We ran hybrid DFT (HSE06) on LaSeCl (Pnma) and found that its computed Eg^dir is 2.163 eV.
We ran GAM on YCu₃Ge (P4mm) and found that its formation enthalpy is -0.11 eV/atom.